Calculated properties

Within PBE0-D3(BJ)//ωB97X-D3(BJ), the gas-phase dissociative ionization e⁻ + TaF4(NHMe) → TaF3(NHMe) + F⁺ + 2 e⁻ (remark: not checked against measurements) is found to have a thermochemical reaction threshold ΔE(0 K) of 23.59 eV.
the gas-phase dissociative electron attachment e⁻ + GaEtCl2 → GaCl2 + C2H5⁻ was studied in r²SCAN-D4//ωB97X-D3(BJ) (remark: not checked against measurements), where its thermochemical reaction threshold ΔE(0 K) equals 3.21 eV.
Within CCSD(T)//ωB97X-D3(BJ), dissociative electron capture by OAc in the gas phase giving CO2 + CH3⁻ (parent molecule: the neutral radical of the acetato ligand) (remark: not checked against measurements) is found to have a thermochemical reaction threshold ΔE(0 K) of -0.73 eV.
Within r²SCAN-D4//ωB97X-D3(BJ), the gas-phase negative-ion formation process CdI + e⁻ → I⁻ + Cd (remark: not checked against measurements) is found to have a thermochemical reaction threshold ΔE(0 K) of -1.80 eV.
e + HfH3(SH) → H + HfH2(SH)+ + 2e (dissociative ionization, gas phase) was studied in CCSD(T)//ωB97X-D3(BJ) (remark: not checked against measurements), where its thermochemical reaction threshold ΔE(0 K) equals 10.49 eV.
the gas-phase dissociative ionization e⁻ + Nb(NtBu)H → Nb(NtBu)⁺ + H + 2 e⁻ was studied in r²SCAN-D4//ωB97X-D3(BJ) (remark: not checked against measurements), where its thermochemical reaction threshold ΔE(0 K) equals 9.24 eV.
Within r²SCAN-D4//ωB97X-D3(BJ), the gas-phase dissociative electron attachment e⁻ + TeH(SMe) → TeH⁻ + SMe (remark: not checked against measurements) is found to have a thermochemical reaction threshold ΔE(0 K) of 0.02 eV.
Within B2GP-PLYP-D3(BJ)//ωB97X-D3(BJ), e + SO(OH) → O + S(OH)+ + 2e (dissociative ionization, gas phase) (remark: not checked against measurements) is found to have a thermochemical reaction threshold ΔE(0 K) of 14.22 eV.
Within ωB97M-V//ωB97X-D3(BJ), the gas-phase dissociative ionization e⁻ + InCl(NEt2) → In(NEt2)⁺ + Cl + 2 e⁻ (remark: not checked against measurements) is found to have a thermochemical reaction threshold ΔE(0 K) of 9.22 eV.
Within ωB97M-V//ωB97X-D3(BJ), the gas-phase dissociative ionization e⁻ + Mo(SiH3)F5 → Mo(SiH3)F4 + F⁺ + 2 e⁻ (remark: not checked against measurements) is found to have a thermochemical reaction threshold ΔE(0 K) of 20.91 eV.
the gas-phase DEA channel HfF(NH2) + e⁻ → HfF⁻ + NH2 was studied in PBE0-D3(BJ)//ωB97X-D3(BJ) (remark: not checked against measurements; the spin-orbit correction may lower a closed shell slightly too much), where its thermochemical reaction threshold ΔE(0 K) equals 4.11 eV.
Within PBE0-D3(BJ)//ωB97X-D3(BJ), the gas-phase dissociative ionization e⁻ + Mo(NtBu)2(NMe2) → Mo(NtBu)(NMe2)⁺ + NtBu + 2 e⁻ (remark: not checked against measurements; a ground state's spin is unsure) is found to have a thermochemical reaction threshold ΔE(0 K) of 10.84 eV.